DFT results

We ran r2SCAN molecular dynamics on the recoil ejection of HfCl3 from the surface of chlorinated monoclinic HfO2(-111), with 2.3 terminal Cl and 6.9 bridging Cl per nm² (kick along the outward normal to the group HfCl3 as a whole with ligands that it shared with its neighbours, which has 4 Hf-O and 5 Cl-Hf bonds to the surface and whose Hf lies 2.16 Å below the highest atom, 1.31 nm² cell at 0 K) (remark: not checked against measurements) and found that its outward kinetic energy left to the HfCl3 once it has escaped (estimated after a recoil of 18.16 eV) is 1.50 eV and its outward kinetic energy left to the HfCl3 once it has escaped (estimated after a recoil of 21.74 eV) is 4.87 eV.